Computed values

Calculations on NaAl₃Ge (space group No. 129) with r²SCAN+rVV10 yield a ρ_calc of 3.13 g/cm^3, a formation energy with respect to competing phases of 48 meV per atom, a cohesive energy of 3.39 eV/atom and a Fermi-level density of states of 0.27 per eV per atom.
Calculations on BeSiP₂ (space group No. 33) with r2SCAN yield a ρ_calc of 2.46 g/cm^3, a formation energy with respect to competing phases of 12 meV per atom and a cohesive energy of 4.25 eV/atom.